Simulation summary

cubic LiAl₂ (space group Fm3̄m)
functional: PET-OMat-S (machine-learned potential)
formation energy: 0.20 eV/atom

hexagonal ordered V₂CS₀.₅Se₀.₅ (space group P6̄m2)
functional: HSE03+SOC
density of states within about 0.2 eV of the Fermi level: 0.216 states/eV per atom

monoclinic Cs₂ScInTe₄ (space group C2)
functional: r2SCAN
mean distance from the In site to its 4 nearest neighbours: 2.804 Å

Ga3AlP3Sb (space group Amm2), on the lattice of Ga3AlP3As
functional: r2SCAN
mean distance to the nearest neighbour: 2.351 Å
mean distance from the Sb site to its 4 nearest neighbours: 2.507 Å

rhombohedral ordered Hg₀.₂₅Zn₀.₇₅Se₀.₂₅Te₀.₇₅ (space group R3m)
functional: r2SCAN
remark: doubtful: the gap is so narrow that the bands may be inverted
electron effective mass: 0.06 m_e

rhombohedral Zn₆SeTe₅ (space group R3)
functional: PBEsol
elastic constant C13: 28.40 GPa
elastic constant C33: 103.3 GPa
elastic constant C44: 19.94 GPa
Poisson's ratio (Hill average): 0.298
longitudinal speed of sound in a polycrystal: 3.843 km/s
transverse speed of sound in a polycrystal: 2.062 km/s

Si3GeS4 (space group Cm)
functional: r2SCAN+D3(BJ)
formation energy: -0.49 eV/atom

tetragonal SrAg₂GaSn (space group I4mm)
functional: r2SCAN
calculated band gap: 0.00 eV